Compound & Space group & experimental value & Theory & E$_{form}$ [eV atom⁻¹] \\
\hline
POBrCl$_{2}$ & Pnma, no. 62 & - & r2SCAN+rVV10 & -1.14 \\
WReC & P63/mmc & - & DFT (r2SCAN) & 0.16 \\
NiAs$_{2}$O$_{6}$ & P$\bar{3}$1m, no. 162 & - & DFT (r2SCAN) & -1.31 \\
TlLaTiO$_{4}$ & P4/nmm, no. 129 & - & hybrid DFT (HSE06) & -2.82 \\
PdCl2 & Immm & PdCl2 (phase not stated): formation enthalpy -45.4 kcal/mol (298 K) & HSE06+D3 & -0.64 \\
BaCaCo$_{2}$O$_{5}$ & P4/nbm, no. 125 & - & r2SCAN+U+rVV10 & -2.11 \\
Cs$_{2}$La$_{3}$Bi$_{3}$F$_{20}$ & Fmm2, no. 42 & - & hybrid DFT (HSE06) & -3.34 \\
Tb2O2BrCl & P4/nmm & - & rev-vdW-DF2 & -3.20 \\
ZrNI & P$\bar{3}$m1, no. 164 & - & DFT (r2SCAN) & -1.61 \\
NaC$_{8}$ & P6/mmm, no. 191 & - & r2SCAN+rVV10 & 0.01 \\
Ca$_{3}$Pu$_{2}$As$_{3}$ & P6$_{3}$/mcm, no. 193 & - & DFT (PBE) & -0.95 \\
Li$_{4}$Cr$_{3}$MoO$_{8}$ & R$\bar{3}$m, no. 166 & - & hybrid DFT (HSE06) & -2.20 \\